{"compound": "MgSnO₂", "space_group": "P2₁/m, no. 11", "system": "-0.5% biaxial strain in the (001) plane", "method": "PBE0@PBE", "theoretical smallest direct gap [eV]": 3.846}
{"compound": "AlGa₄N₅", "space_group": "I-4, no. 82", "method": "PBE", "theoretical smallest direct gap [eV]": 2.205, "expt.": "Al0.2Ga0.8N (alloy, P63mc): optical gap = 3.88 eV (film, n-type, on sapphire, from transmission cut-off near 320 nm, nominal composition, optical transmission)"}
{"compound": "YLa₃O₆", "space_group": "Pm, no. 6", "method": "HSE06", "theoretical smallest direct gap [eV]": 5.524}
{"compound": "CdSeO₄", "space_group": "Cmcm, no. 63", "system": "on the lattice of MgSeO4", "method": "PBE", "theoretical smallest direct gap [eV]": 2.461}